Calculated properties

According to r2SCAN+rVV10, GaAs(110) slab, initially bare, with F surface coverage of 8.9 atoms per square nanometre (1.35 nm² cell) (remark: a rebuilt layer, which a real surface needn't reach) has a mean Bader charge before the modification, lifted surface Ga bonded to 5 F of the added atoms of 0.68 e and a mean Bader charge after the modification, lifted surface Ga bonded to 5 F of the added atoms of 2.17 e.
At the ωB97M-V on a saddle from the learned potential OrbMol-v2 level, the vapor-phase abstraction reaction of W(CH₃)₆ with chlorine atoms producing W(CH₂)(CH₃)₅ and HCl (remark: not checked against measurements; DFT didn't confirm this saddle) shows a ΔEel(TS) vs. isolated reactants for the S = 1/2 path of -22.5 kJ/mol.
At the rev-vdW-DF2 on r2SCAN+rVV10 geometries level, one CH4 molecule in GeS₂ (amorphous) (at one cell's bottleneck, centred 2.02 Å from the nearest atom of the undisturbed glass, closest contact H to S 2.69 Å) (remark: not checked against measurements; a learned potential made the glass; the top is approximate, as no saddle converged) shows a permeation barrier (highest point on the lowest-barrier path through the glass, relative to the free gas) of 0.61 eV and an overall diffusion barrier along the optimal minimum-energy path (MEP) through the glass, referenced to the lowest-energy site of 0.71 eV.
According to HSE06 at r2SCAN's lattice, N on O's site next to a vacancy of O in cubic Sc2O3 (Ia-3) (charge +1, C1 symmetry, local vibrational mode: the only one, mainly a stretch of Sc-N) (remark: its lab check passed, but had no case like this) has an ω_harm of 762 cm⁻¹.
According to r2SCAN, cleavage fracture on a (111) plane decorated with Pt_Ir substitutional defects in Ir (Fm3̄m) (3.91 Pt per nm² or 1 per 4 primitive cells of the plane, neutral cell, cut between atomic planes 2.22 Å apart, with Pt on the relaxed surface after cleaving) has a Pt Bader charge of -0.20 e, a d_min(Pt-Ir) of 2.72 Å and a z(Pt) − z(topmost host atom) of 0.12 Å.
According to (RPA+rSE)@PBEsol//r2SCAN+rVV10, the reaction HF(g) → HF(surface, split or whole) on initially bare α-Al2O3(1-102), after adsorbing 4.1 HF per nm² (1.22 nm² cell) (remark: not checked against measurements) has a mean reaction energy between zero coverage and this coverage of -2.23 eV.
According to RPBE//r2SCAN+rVV10, the etch step (*Ge)(*Si)(*SiH)GeH + H(g) → (*Si)(*SiH)GeH2 + *Ge• (H• breaking the Ge-Ge back bond) on (100) surface of Si₀.₅Ge₀.₅ in the 2×1 reconstruction with one H at each end of every dimer (at a site with one Ge that starts bonded to H at 1.54, Si at 2.40, Si at 2.46 and Ge at 2.44 Å, whose 2.44 Å bond breaks, 1.22 nm² cell) (remark: not checked against measurements; one random arrangement of the alloy) has a ΔE_rxn from isolated reactants to product of -0.88 eV.
According to DD-PBE0 on HSE06 geometries, nitrogen on the oxygen site neighboring strontium on the hafnium site in o-HfO₂ (Pca2₁) (charge 0, spin 1/2, on the O site with 3 Hf at a mean 2.10 Å, about C1 symmetry, nucleus: O with 3 Hf at 1.99 to 2.18 Å, 2.72 Å from the atom with the most spin) (remark: the electron may be partly the host's own) has an isotropic ¹⁷O hyperfine constant A_iso of -6.00 MHz, an anisotropic ¹⁷O hyperfine coupling constant b (A∥ = a + 2b) of -3.23 MHz, a ¹⁷O CQ of 1.06 MHz and an atomic spin population (Voronoi partitioning) of 0.018 electrons.
At the r2SCAN molecular dynamics level, one impact of a neutral 50 eV Ar atom on bare MgO(100) (incident along the normal, on a line that passes 1.09 Å from O at the top and 1.11 Å from Mg at the top, slab at 0 K, depths below the host's highest atom, negative above it) (remark: the total energy wasn't well conserved; one trajectory, not a mean) shows a slab kinetic energy at 0.8 fs of 0.00 eV, a slab kinetic energy at 5 fs of 0.00 eV, a slab kinetic energy at 9.2 fs of 0.00 eV, a slab kinetic energy at 13.4 fs of 0.02 eV, a slab kinetic energy at 17.8 fs of 0.79 eV and a slab kinetic energy at 21.9 fs of 8.20 eV.
At the r2SCAN+rVV10 level, monoclinic (P21/c) ZrO2 with Ba on 6.25% of the cation sites and Nb on 12.5% of the cation sites (stress-free, one quasi-random Zr26Nb4Ba2O64 cell) shows a cell angle beta of 98.4 ° and a V/N_cation of 35.61 Å3.
According to a collision-limit estimate on PBE0-D3(BJ), the gas-phase reaction InMe2(CF3) → InMe(CF3) + Me (remark: not checked against measurements) has a log10(k∞,max/s⁻¹) at 200 °C of -10.4, a log10(k∞,max/s⁻¹) at 300 °C of -5.4 and a log10(k∞,max/s⁻¹) at 400 °C of -1.9.
At the HSE06 on r2SCAN geometries level, a Ga atom (bonded to 4 O; 2.82 Å from the defect) at interstitial H (charge -1; as a hydroxyl; nearest metals In at 2.5 Å, In at 2.6 Å, In at 2.7 Å, Ga at 2.8 Å and Ga at 3.1 Å) in amorphous InGaO_x (In/Ga = 2/1) (remark: such values missed their lab check; a learned potential made the glass; metals trap two of the electrons, and in HSE06 such forms are almost never as stable as charge +1; includes a lasting rearrangement of the glass; the sign means little, as η is near 1) shows a C_Q(⁷¹Ga) of 18.4 MHz.